DFT results

rVV10 run on Ba₂NiF₆, (0001) slab, about 9 Å thick (on the ordered crystal's own axes), with Pb for the outermost Ba finished: total magnetic moment per atom = 0.2 μ_B/atom
r2SCAN meta-GGA run on KCr₃O₈ [P-1, #2], neutral vacant oxygen site (Va_O) (site 1 of 3), 36-atom cell finished: net spin magnetisation per cell = 11 Bohr magnetons, largest local magnetic moment (spin contribution) = 2.383 Bohr magnetons
HSE06+D3(BJ) run on Pt₃Sn₂SeS₉ [Cm, #8], 2D form, 1 layer finished: calculated smallest direct gap = 2.078 eV
EV93 run on chalcopyrite AgInS2 [I-42d], Zr substituting for In, 12.5% Zr finished: net spin magnetisation per cell = 0.910 Bohr magnetons, largest local magnetic moment (spin contribution) = 0.480 Bohr magnetons
SevenNet-0 (machine-learned potential) run on CaPdZnGa [R3m, #160] finished: G_VRH = 17.37 GPa, Hill Young's modulus EH = 47.31 GPa, single-crystal elastic constant C11 = 115.4 GPa, single-crystal elastic constant C12 = 77.75 GPa, single-crystal elastic constant C13 = 33.30 GPa, single-crystal elastic constant C33 = 56.16 GPa
HSE06 hybrid DFT run on (311) Ra₂Si surface [Fm-3m, #225], 9.7 Å film finished: workfunction = 2.0 eV
r2SCAN meta-GGA run on NbTi₅Si₆ [Immm, #71] finished: length of lattice vector a = 3.594 angstrom, lattice parameter b = 4.288 angstrom, c-axis length = 22.80 angstrom
DFT (PBEsol) run on (111) Mn₈N surface [Fm-3m, #225], 8.2 Å film (remark: doubtful) finished: workfunction = 5.2 eV
HSE06 hybrid DFT run on (11-20) CaAlSiH surface [P3m1, #156], 4.1 Å film finished: surface energy = 1.0 J m⁻²
mBEEF run on Eu₂IrPt₃ [R-3m, #166] (remark: doubtful: it includes the strain energy of another functional's geometry) finished: formation energy referenced to the Fd-3m phases of EuPt₂ and EuIr₂ = 10.71 meV/atom
r²SCAN+SOC run on SrPtZn [Pnma], Cd substituting for Zn, 25% Cd finished: density of states N(E) averaged over approximately EF ± 0.4 eV = 0.338 states/eV per atom
r²SCAN+rVV10 run on YAlO3 [Pnma], P substituting for O (4-fold site), 4.17% P finished: net spin magnetisation per cell = 1 Bohr magnetons, largest local magnetic moment (spin contribution) = 0.378 Bohr magnetons